DFT results

Task: estimate the r2SCAN+rVV10 result for the reaction Si-CH3 + NH3 → Si-NH2 + CH4 of one molecule with one Si-CH3 bond in methyl-terminated OSG (SiCOH) with Me/Si ≈ 0.33 (Si30C10O55H30 cell) (at one 1.83 Å bond picked for a low product, with the attacked Si bonded to 3 O and 1 C, and the leaving C to 3 H and 1 Si at angles of 109°, 112° and 113° to the bond, at the transition state) (remark: the glass is a bond-switching model).
Answer: QTAIM charge of the attacked Si center 3.17 e, q_Bader(leaving C) -0.49 e, net Bader charge on the reacting molecule's N -1.51 e and Bader charge of the transferred hydrogen 0.42 e

Task: estimate the RPBE ΔSCF on r2SCAN+rVV10 geometries result for an O atom (bonded to H and C, and to 2 Mo of the surface) of intact adsorbed MeOH on Mo(110), with half a layer of O in threefold hollows (2×1) (coverage 0.89 per nm²).
Answer: O 1s core-level binding energy relative to EF (calibrated against one experimental peak) 533.88 eV